With r²SCAN, we obtain for the (101) facet of CdGeLi2Se4 (#82) (remark: may be polar) a surface energy per unit area of 0.43 J/m2.